1. m-ZrO₂, pair made of a La-on-Zr substitution and a N-on-O substitution (LaZr–NO), charge +1, spin 1/2, on the O site with 3 Zr at a mean 2.09 Å, about C1 symmetry, nucleus: Zr with 7 O at 2.06 to 2.33 Å, 3.22 Å from the atom with the most spin: r2SCAN on HSE06 geometries quadrupolar coupling constant of ⁹¹Zr -49.1 MHz, N↑ − N↓ in the atom's Voronoi cell 0.007 electrons
2. inward hopping of C atoms at the RuAl(110) surface with Al/Ru termination, θ_C = 1.3 atoms/nm², lowest surface minimum → lowest subsurface minimum ≤ 2.15 Å deep: r2SCAN+rVV10 + harmonic transition-state theory on rescaled rev-vdW-DF2 geometries and vibrations (remark: not checked against measurements; the slab may have a lower magnetic state) decadic logarithm of the 200 °C rate coefficient in s⁻¹ -2.0, decadic logarithm of the 300 °C rate coefficient in s⁻¹ 0.5, decadic logarithm of the 400 °C rate coefficient in s⁻¹ 2.3
3. one Br atom on free-standing monolayer h-BN, six-atom hole of one ring, where the atom lands: RPBE-D3(0) on r2SCAN+rVV10 geometries net spin magnetic moment μ_s 1 μ_B
4. rupture of the Hf–O linkage of Hf(OH)₃–OSi(OH)₃ (a molecular model of hafnium silicate) on reaction with H₃PO₄ in water, 3 additional explicit water molecules, 1 M etchant, pathway in which the metal first binds the incoming group: r2SCAN-D4/SMD//B3LYP-D4 (remark: this method missed its lab check; includes the metal's uptake of water; the metal may hold too few waters; forms with a further bridge, which can be much lower, were left out) Gibbs energy ΔG of the post-reactive complex relative to the reactants at infinite separation (25 °C) -72.6 kJ/mol
5. monoclinic HfO2(001) on amorphous SiO2, Hf atom (bonded to 6 O at 2.04 to 2.17 Å; 2.2 Å from the defect's centre; 6.2 Å into the monoclinic HfO2 from the other interface) at an O vacancy (charge +1; spin moment 1 μB; 5.9 Å into the monoclinic HfO2 from the interface) in a stack: r2SCAN ΔSCF on HSE06 geometries (remark: atoms' shifts narrowly missed their lab check; one small model of the interface; the mean of any spin-split line; includes a move of the unpaired electrons, which photoemission may not show; the frozen core made Hf's shifts 21% too large in test molecules) Hf 4f CLS vs. the same atom with the defect absent 0.03 eV
6. HCOOH(a) → HCOO(a) + H(a) on Ir(111) precovered with 1.9 hexafluoroacetylacetonato ligands/nm², 1.61 nm² cell, hfac: hexafluoroacetylacetonate: rev-vdW-DF2 (remark: this method missed its lab check on clean surfaces' barriers) transition-state energy relative to the adsorbed reactant 0.48 eV, E_TS − E(separately adsorbed products) 1.07 eV
7. 4H-SiC, pair made of a Mg-on-Si substitution and a Ti-on-Si substitution (MgSi–TiSi), 4H polytype, charge -1, spin 1/2, on the quasi-cubic site of Si and the quasi-cubic site of Si, about C1 symmetry, nucleus: C with 4 Si at 1.88 to 1.90 Å, 2.86 Å from the atom with the most spin: PBEsol on HSE06 geometries carbon-13 contact hyperfine coupling 9.70 MHz, ¹³C anisotropic hyperfine parameter b (A∥ = a + 2b) 6.42 MHz, N↑ − N↓ in the atom's Voronoi cell 0.059 electrons
8. single Ge atom adsorbed on the pristine β-Mo₂N(001) surface: r2SCAN+rVV10 (remark: this method missed its lab check on barriers; the slab's magnetism may be an artefact) hopping diffusion barrier E_hop along the lowest-barrier direction 1.380 eV
9. hexagonal IrAl₃ (space group #194), freestanding 3.1-nm-thick (0001)-oriented thin film, 24-atomic-layer slab, Al-terminated on both sides, unrelaxed spacing of 1.32 Å to the subsurface Al/Ir layer, T = 300 K, transport along [11̄00]: DFT (r2SCAN) (remark: not checked against measurements; magnetic here, unlike the bulk, perhaps spuriously) Sharvin conductance per unit width 11.2 G₀/nm, ballistic conductance per unit area 0.281 ×10¹⁵ S/m², ratio of ballistic conductance per cross-sectional area to that of the bulk 1.20, fraction of bulk conductivity at the same constant scattering time 1.33, percentage of ballistic conductance carried by majority-spin electrons 59 %
10. cubic Y₂O₃ (space group #206), pair made of a Ge-on-Y substitution and a Si-on-Y substitution (GeY–SiY), charge +1, spin 1/2, on the Y site with 6 O at a mean 2.28 Å and the Y site with 6 O at a mean 2.28 Å, about C1 symmetry, nucleus: Ge with 3 O at 1.82 to 1.89 Å, part of the defect and with the most spin: hybrid DFT (HSE06) (remark: this charge is never the stable one; the isotropic part lacks core polarization) smallest-magnitude principal value of the ⁷³Ge hyperfine tensor -758 MHz, intermediate-magnitude principal value of the ⁷³Ge hyperfine tensor -759 MHz, principal component of A(⁷³Ge) with the largest absolute value -809 MHz
11. ferroelectric TaLiO₃ (space group #161), Pd-on-Ta substitution (PdTa): DD-RSH-CAM r_min(Pd–O), charge state q = -3 2.15 Å, Pd displacement from the ideal lattice site, charge state -3 0.13 Å, r_min(Pd–O), charge state q = -4 2.18 Å, Pd displacement from the ideal lattice site, charge state -4 0.11 Å, r_min(Pd–O), charge state q = -5 2.04 Å, Pd displacement from the ideal lattice site, charge state -5 1.32 Å
12. clean ZrN(100), ordered monolayer of the phosphonic acid C18H39O3P (R-PO(OH)2 → RPO3H* + ½ H2, R = octadecyl), packing density 4.77 molecules/nm², 1 per supercell: optB88-vdW on rev-vdW-DF2 geometries (remark: this kind of calculation missed its lab check; such changes were mostly too negative; noisy by about 0.05 eV) ΔΦ 0.21 eV
13. In-Zn-O in the amorphous phase (In:Zn at. ratio 2:1), O atom (bonded to 3 In and 1 Zn; 3.43 Å from the defect) at an O vacancy holding one H (charge +1; as H on metal; the missing O was bonded to 2 In and 2 Zn; nearest metals Zn at 1.8 Å, Zn at 2.0 Å, In at 2.1 Å, In at 3.0 Å and In at 3.7 Å): DFT (r2SCAN) (remark: such values missed their lab check; a learned potential made the glass; includes a lasting rearrangement of the glass) ¹⁷O QCC (C_Q) 1.02 MHz, electric field gradient asymmetry parameter 0.55
14. In-Ga-O in the amorphous phase (In:Ga at. ratio 1:5), O atom (bonded to 1 In and 2 Ga; to 3 Ga without the defect; 2.58 Å from the defect) at an O vacancy (charge +2; the missing O was bonded to 1 In and 2 Ga; nearest metals Ga at 2.1 Å, Ga at 2.4 Å, In at 2.5 Å, Ga at 3.6 Å and Ga at 3.6 Å): LAK on r2SCAN geometries (remark: such values missed their lab check; a learned potential made the glass; includes a lasting rearrangement of the glass) ¹⁷O QCC (C_Q) -5.74 MHz
15. gaseous Mn(OH)(hfac)⁻, anion of: (hexafluoroacetylacetonato)(hydroxo)manganese: ωB97M-V//ωB97X-D3(BJ) (remark: spin-contaminated) multiplicity of the electronic ground state 5
16. reaction Ti(cyclo[CCHCHCHCH])(Cp)* → Ti(Cp)* + cyclo[CCHCHCHCH]* on N/Ti-terminated TiN(100): rev-vdW-DF2 (remark: this method missed its lab check) transition-state energy relative to the adsorbed reactant 1.69 eV